Simulation summary

crystal; system; functional; remark; Ir 4f7/2 XPS peak position on a Fermi-referenced binding-energy scale calibrated with one measured line [eV]; Ir 4f7/2 core-level shift with respect to the substrate line [eV]; initial-state component of the Ir 4f7/2 binding energy shift with respect to the substrate line [eV]; screening component of the substrate-referenced iridium 4f7/2 binding-energy shift [eV]
clean (111) surface of iridium; "surface Ir atom (bonded to H and 9 Ir, and to Ge of the adsorbate; 0.1 Å above the adsorbate-free surface's top heavy atom; one of 3 alike) beside reacted GeH4 (split into GeH (on Ir) and 3 × H (on Ir)), coverage 0.98 per nm²"; r2SCAN ΔSCF on r2SCAN+rVV10 geometries; "its lab check passed, but had no case like this; other products may be lower"; 60.49; -0.32; -0.45; 0.13